## Cs2US2Cl2 (I4/mmm)
r²SCAN+rVV10 results
occupied S 3p band centre relative to the VBM: -2.40 eV
3p orbital population per Cl atom (occupied states): 5.6
occupied Cl 3p band centre relative to the VBM: -3.78 eV

## tetragonal Cs9GaO4 (I4/mcm, No. 140)
r²SCAN+rVV10 results
occupied Cs 5p band centre relative to the VBM: -10.54 eV
occupied Ga 4s band centre relative to the VBM: -6.22 eV
occupied Ga 4p band centre relative to the VBM: -4.17 eV

## Cs2NbAt2Br4 (I4/mmm)
r²SCAN+rVV10 results
occupied Br 4p band centre relative to the VBM: -3.46 eV

## orthorhombic TlAgUSe3 (Cmcm, No. 63)
r²SCAN+rVV10 results
occupied Tl 6s band centre relative to the VBM: -5.07 eV
occupied Ag 4d band centre relative to the VBM: -4.57 eV

## GaMo4Se8 (F-43m)
DFT-r2SCAN results
occupied Se 4p band centre relative to the VBM: -3.32 eV

## La3TaN4 (Pmn21)
DFT-r2SCAN results
occupied La 5d band centre relative to the VBM: -3.23 eV
occupied La 4f band centre relative to the VBM: -2.71 eV
occupied Ta 5d band centre relative to the VBM: -4.65 eV

## monoclinic K2Cr2UTe6 (C2/m, No. 12)
r²SCAN+rVV10 results
occupied U 5f band centre relative to the VBM: -0.55 eV
5s orbital population per Te atom (occupied states): 1.8
occupied Te 5s band centre relative to the VBM: -10.72 eV
5p orbital population per Te atom (occupied states): 4.6
occupied Te 5p band centre relative to the VBM: -2.31 eV

## monoclinic Tl2CrNp2S6 (C2/m, No. 12)
r²SCAN+rVV10 results
occupied Tl 6s band centre relative to the VBM: -5.05 eV
occupied Cr 3d band centre relative to the VBM: -2.79 eV
occupied Np 5f band centre relative to the VBM: -1.00 eV
occupied S 3p band centre relative to the VBM: -3.16 eV

## Tl2BiNpS4 (P2/m)
r²SCAN+rVV10 results
occupied Tl 6s band centre relative to the VBM: -5.35 eV
occupied Bi 6s band centre relative to the VBM: -11.06 eV

## Li2LaNpO2Se2 (P4mm)
DFT-r2SCAN results
occupied Np 5f band centre relative to the VBM: -0.21 eV

## Sr2NpTe4 (Pbam)
r²SCAN+rVV10 results
occupied Np 5f band centre relative to the VBM: -0.71 eV
occupied Te 5s band centre relative to the VBM: -9.82 eV

## monoclinic K2Li2NpS4 (C2/m, No. 12)
DFT-r2SCAN results
occupied S 3p band centre relative to the VBM: -1.82 eV

## orthorhombic Tl2NiI2Cl2 (Fmmm, No. 69)
r²SCAN+U+rVV10 results
occupied I 5p band centre relative to the VBM: -1.53 eV
3p orbital population per Cl atom (occupied states): 5.5
occupied Cl 3p band centre relative to the VBM: -3.14 eV

## monoclinic Ba2HgPuS5 (Cc, No. 9)
r²SCAN+rVV10 results
occupied Pu 5f band centre relative to the VBM: -1.48 eV
3p orbital population per S atom (occupied states): 4.9
occupied S 3p band centre relative to the VBM: -1.89 eV

## hexagonal Rb6InS4 (P6_3mc, No. 186)
r²SCAN+rVV10 results
occupied S 3p band centre relative to the VBM: -3.69 eV